Simulation summary

Mg5TaO6 (C2/m); DFT (r2SCAN) (remark: doubtful: a missing or small moment may come from starting with too little spin, or none); energy of formation -2.46 eV per atom
ordered Al0.5Ga0.5Te (Cm); DFT (LDA) (remark: doubtful: it includes the strain energy of another functional's geometry); energy of formation -0.32 eV per atom
Pb2TiSnO6 (P4/mmm); MACE-MPA-0 (machine-learned potential); energy of formation -1.97 eV per atom
ordered Al2BiSe0.5S0.5 (I-4m2); SevenNet-0 (machine-learned potential); energy of formation -0.11 eV per atom
FePd5Sb (P4/mmm); DFT (r2SCAN) (remark: doubtful: it includes the strain energy of another functional's geometry); energy of formation -0.29 eV per atom
ordered MgSe0.25S0.25Te0.5 (P1); DFT-PBEsol; energy of formation -1.04 eV per atom
C8H4As2 (P21/c); r2SCAN+D3(BJ); energy of formation 0.37 eV per atom
PbTa7O9 (P4/mmm); DFT (LDA) (remark: doubtful: it includes the strain energy of another functional's geometry); energy of formation -2.38 eV per atom
Nb4CrFeB4 (P4/m); PET-OMat-S (machine-learned potential); energy of formation -0.60 eV per atom
V3In (P63/mmc); hybrid DFT (HSE06); energy of formation 0.07 eV per atom
NaLiZnS2 (P3m1); DFT-PBEsol; energy of formation -1.08 eV per atom
BaSr2MgSb2O (I4mm); hybrid DFT (HSE06) (remark: doubtful: it includes the strain energy of another functional's geometry); energy of formation -1.43 eV per atom
Sr2MgTe3 (P-3m1); MS2; energy of formation -1.49 eV per atom
Mn2Pd3Au3 (Pmmm); DFT-PBEsol; energy of formation -0.20 eV per atom
Ta3Nb2Rh (P4/mmm); MS-PBEl (remark: doubtful: it includes the strain energy of another functional's geometry); energy of formation -0.20 eV per atom
MoTiSSe3 (Pm); rev-vdW-DF2; energy of formation -0.87 eV per atom
vanadium dioxide (VO2) (Pa-3); DFT (r2SCAN); energy of formation -2.45 eV per atom [expt.: VO2 (P21/c): formation enthalpy = -738 kJ/mol (298 K)]
MoMn3Te4 (P-43m); MACE-MPA-0 (machine-learned potential); energy of formation -0.06 eV per atom
VMo3B4 (P-1); DFT (r2SCAN); energy of formation -0.60 eV per atom
ordered Ba0.5Sr0.5SnCl6 (R-3m); SevenNet-0 (machine-learned potential); energy of formation -1.59 eV per atom
FePd2PtNi4 (Pm); DFT (r2SCAN); energy of formation -0.07 eV per atom
In3Al2Ga2P2As5 (Cm); PET-OMat-S (machine-learned potential); energy of formation -0.33 eV per atom
V2Co3Pd (C2); PET-OMat-S (machine-learned potential); energy of formation -0.06 eV per atom
sodium thioantimonate (Na3SbS4) (I-43m); SevenNet-l3i5+D3(BJ) (machine-learned potential); energy of formation -0.90 eV per atom